DFT results

Formula & System & Theory & Remark & Result \\
\hline
bare W(110) & O atom (in CO; bonded to C) of reacted tricarbonyl(2,3-dimethylbutadiene)ruthenium (split into C8H10O2Ru (on W) and CO (on W)), coverage 0.88 per nm² & r²SCAN ΔSCF on r²SCAN+rVV10 geometries & not checked against measurements; other products may be lower & initial-state part of the O 1s shift (relative to O bonded to C in gaseous Ru(dmbd)(CO)3, after adding the adsorbate-free surface's work function) -0.12 eV \\
zircon-type HfSiO$_{4}$ & complex of an oxygen monovacancy and a lanthanum atom occupying a hafnium lattice site (V$_\text{O}$–La$_\text{Hf}$), lowest-energy configuration for each charge state & hybrid DFT (HSE06) & not checked against measurements & (1−/1+) thermodynamic transition level above the valence band edge 3.70 eV; pressure dependence of the (+1/-1) level above E$_{V}$, d(E$_{T}$ − E$_{V}$)/dP -5 meV/GPa; pressure coefficient of E$_{C}$ − ε(+1/-1) 30 meV/GPa \\